CaTe₂Br (Cmcm, no. 63), wavelength: 633, thickness: 10 by r2SCAN+rVV10 -> minimum plasma energy over polarizations 0.10 eV, photon-energy span of the optically clear window above the lowest-lying plasmon mode 0.00 eV, reflectance at 633 nm 69 %, plasmonic FOM (−Re ε/Im ε) at 633 nm 6.37, color coordinate L* 86, redness (a*) -3
Y₂GeSbS₂ (P4̄m2, no. 115), wavelength: 633, thickness: 10 by DFT-PBEsol -> minimum plasma energy over polarizations 1.84 eV, reflectance at 633 nm 51 %, plasmonic FOM (−Re ε/Im ε) at 633 nm 0.00, color coordinate L* 73, redness (a*) 0.00, color coordinate b* 8